| Crystal | Symmetry | Case | Theory | Remark | Formation energy E_f of the defect with charge +2 for a Fermi level at the top of the valence band [eV] | Formation energy E_f of the defect with charge +1 for a Fermi level at the top of the valence band [eV] | Formation energy E_f of the defect with charge 0 for a Fermi level at the top of the valence band [eV] |
|---|---|---|---|---|---|---|---|
| YPS4 | I41/acd, #142 | sulfur vacancy (V_S), site 32g at 0.09 0.11 0.0, in the growth that favours it most | r²SCAN with HSE06 band edges | further charges may be stable | -0.93 | -0.18 | 0.89 |